Simulation summary

Task: estimate the r²SCAN on HSE06 geometries result for As on Si's site next to interstitial C in 4H-SiC (P63mc) (4H polytype, charge 0, spin 1/2, on the hexagonal site of Si, about Cs symmetry, nucleus: C with 4 Si at 1.85 to 1.91 Å, 2.64 Å from the atom with the most spin, mean of 2 alike).
Answer: spin-up minus spin-down electron count in the atom's Voronoi cell 0.027 electrons

Q: What does r²SCAN on HSE06 geometries give for interstitial Si in β-Si3N4 (P63/m) (charge -1, spin 1/2, about Cs symmetry, nucleus: Si with 4 N at 1.83 to 1.84 Å and 1 Si at 2.28 Å, 2.28 Å from the atom with the most spin)?
A: The spin-up minus spin-down electron count in the atom's Voronoi cell is -0.004 electrons.

Task: estimate the hybrid DFT (HSE06) result for a missing P atom (VP) in cubic GaP (charge 0, spin 1/2, about Cs symmetry, nucleus: Ga with 4 P at 2.36 to 2.37 Å, 3.92 Å from the atom with the most spin, mean of 2 alike) (remark: this charge is never the stable one).
Answer: spin-up minus spin-down electron count in the atom's Voronoi cell 0.014 electrons, l = 0 projected spin population in the atom's PAW sphere 0.004 electrons, l = 1 component of the spin population in the atom's PAW sphere 0.007 electrons and d-projected spin magnetization within the atom's PAW sphere 0.002 electrons

Q: What does hybrid DFT (HSE06) give for Al on Si's site next to interstitial Cr in diamond cubic Si (Fd-3m) (charge 0, spin 5/2, about C3v symmetry, nucleus: Si with 3 Si at 2.34 to 2.39 Å, 1 Al at 2.48 Å and 1 Cr at 2.73 Å, 2.73 Å from the atom with the most spin, mean of 3 alike)?
A: The spin-up minus spin-down electron count in the atom's Voronoi cell is 0.054 electrons, the l = 0 projected spin population in the atom's PAW sphere is -0.001 electrons, the l = 1 component of the spin population in the atom's PAW sphere is 0.007 electrons and the d-projected spin magnetization within the atom's PAW sphere is 0.004 electrons.

Task: estimate the hybrid DFT (HSE06) result for a native O interstitial adjacent to Hf at the Si position (O_i–Hf_Si) in low quartz (SiO2) (charge -1, spin 1/2, about C1 symmetry, nucleus: Si with 5 O at 1.65 to 1.79 Å, 1.79 Å from the atom with the most spin).
Answer: spin-up minus spin-down electron count in the atom's Voronoi cell -0.013 electrons, l = 0 projected spin population in the atom's PAW sphere -0.005 electrons, l = 1 component of the spin population in the atom's PAW sphere -0.006 electrons and d-projected spin magnetization within the atom's PAW sphere -0.001 electrons

Q: What does DD-PBE0 on HSE06 geometries give for a gallium–arsenic divacancy (VGa–VAs) in zinc-blende GaAs (F-43m, #216) (charge -1, spin 1/2, about Cs symmetry, nucleus: Ga with 4 As at 2.46 Å, 4.03 Å from the atom with the most spin, mean of 2 alike) (remark: this charge is never the stable one)?
A: The spin-up minus spin-down electron count in the atom's Voronoi cell is 0.018 electrons.

Q: What does hybrid DFT (HSE06) give for a H interstitial adjacent to an O-on-N antisite defect (H_i–O_N) in sinoite (Si2N2O) (charge -1, spin 1/2, about C1 symmetry, nucleus: Si with 1 O at 1.76 Å, 3 N at 1.77 to 1.82 Å and 1 Si at 2.48 Å, with the most spin) (remark: this charge is never the stable one)?
A: The spin-up minus spin-down electron count in the atom's Voronoi cell is 0.309 electrons, the l = 0 projected spin population in the atom's PAW sphere is 0.049 electrons, the l = 1 component of the spin population in the atom's PAW sphere is 0.074 electrons and the d-projected spin magnetization within the atom's PAW sphere is 0.027 electrons.

Q: What does hybrid DFT (HSE06) give for Zr at the Hf position (ZrHf) in monoclinic HfO2 (P21/c, #14) (charge -1, spin 1/2, about C1 symmetry, nucleus: Hf with 7 O at 2.05 to 2.25 Å, 3.57 Å from the atom with the most spin)?
A: The spin-up minus spin-down electron count in the atom's Voronoi cell is 0.010 electrons and the d-projected spin magnetization within the atom's PAW sphere is 0.010 electrons.

Q: What does DD-PBE0 on HSE06 geometries give for a vacancy of Ge next to interstitial F in diamond-cubic Ge (Fd-3m) (at the measured lattice, charge -2, spin 1/2, about C1 symmetry, nucleus: Ge with 3 Ge at 2.47 to 2.54 Å and 1 F at 2.75 Å, 3.24 Å from the atom with the most spin) (remark: probably depends on the cell's size; sensitive to the k-mesh)?
A: The spin-up minus spin-down electron count in the atom's Voronoi cell is 0.122 electrons.

Q: What does r²SCAN on HSE06 geometries give for Fe on Ga's site next to a vacancy of N in wurtzite GaN (P63mc) (charge 0, spin 2, about Cs symmetry, nucleus: Fe with 3 N at 1.99 to 2.03 Å, part of the defect and with the most spin)?
A: The spin-up minus spin-down electron count in the atom's Voronoi cell is 3.592 electrons.

Task: estimate the r²SCAN on HSE06 geometries result for a substitutional Al dopant (AlC) in C (Fd-3m, #227) (charge 0, spin 1/2, about C3v symmetry, nucleus: C with 4 C at 1.50 to 1.56 Å, 1.5 Å from the atom with the most spin, mean of 3 alike).
Answer: spin-up minus spin-down electron count in the atom's Voronoi cell 0.012 electrons

Task: estimate the r²SCAN on HSE06 geometries result for a native O interstitial (O_i) in tetragonal rutile SnO2 (charge +1, spin 1/2, about C1 symmetry, nucleus: Sn with 7 O at 1.94 to 2.34 Å, 2.28 Å from the atom with the most spin).
Answer: spin-up minus spin-down electron count in the atom's Voronoi cell -0.002 electrons

Q: What does DD-PBE0 on HSE06 geometries give for Cu at the Si position (CuSi) in zinc-blende SiGe (an ordered alloy, charge -2, spin 1/2, about Cs symmetry, nucleus: Ge with 1 Cu at 2.36 Å and 3 Si at 2.38 to 2.41 Å, with the most spin)?
A: The spin-up minus spin-down electron count in the atom's Voronoi cell is 0.168 electrons.

Q: What does DD-PBE0 on HSE06 geometries give for Fe on Ti's site in anatase TiO2 (I41/amd) (charge 0, spin 2, about D2d symmetry, nucleus: Ti with 6 O at 1.88 to 2.01 Å, 3.04 Å from the atom with the most spin, mean of 4 alike)?
A: The spin-up minus spin-down electron count in the atom's Voronoi cell is 0.007 electrons.

Task: estimate the r²SCAN on HSE06 geometries result for a vacancy of Hf in HfSiO4 (I41/amd) (charge -3, spin 1/2, about Cs symmetry, nucleus: Si with 4 O at 1.58 to 1.66 Å, 3.24 Å from the atom with the most spin) (remark: this charge is never the stable one).
Answer: spin-up minus spin-down electron count in the atom's Voronoi cell -0.001 electrons

Task: estimate the r²SCAN on HSE06 geometries result for a native In interstitial (In_i) in zinc-blende InP (charge +2, spin 1/2, about Td symmetry, nucleus: P with 4 In at 2.52 to 2.57 Å, 4.96 Å from the atom with the most spin, mean of 12 alike).
Answer: spin-up minus spin-down electron count in the atom's Voronoi cell 0.003 electrons

Q: What does r²SCAN on HSE06 geometries give for a zinc–oxygen divacancy (VZn–VO) in InGaZnO4 (P2/m, #10) (Ga and Zn ordered in rows, charge +1, spin 1/2, on the O site with 2 Ga and 2 Zn at a mean 1.99 Å, about C1 symmetry, nucleus: Ga with 4 O at 1.84 to 1.96 Å, 3.84 Å from the atom with the most spin)?
A: The spin-up minus spin-down electron count in the atom's Voronoi cell is -0.002 electrons.

Task: estimate the hybrid DFT (HSE06) result for Si on In's site next to interstitial O in bixbyite In2O3 (Ia-3) (charge 0, spin 1/2, on the In site with 6 O at a mean 2.19 Å, about C1 symmetry, nucleus: Si with 4 O at 1.62 to 1.68 Å, part of the defect, 3.49 Å from the atom with the most spin) (remark: this charge is never the stable one).
Answer: spin-up minus spin-down electron count in the atom's Voronoi cell 0.007 electrons, l = 0 projected spin population in the atom's PAW sphere 0.001 electrons, l = 1 component of the spin population in the atom's PAW sphere 0.005 electrons and d-projected spin magnetization within the atom's PAW sphere 0.005 electrons